DFT results

aniline adsorbed on α-cristobalite SiO2(101) with 4.9 Si-CH3 per nm², adsorbed without dissociation, 0.61/nm² by r2SCAN+rVV10 (remark: not checked against measurements) => adsorption energy (negative if bound) -0.53 eV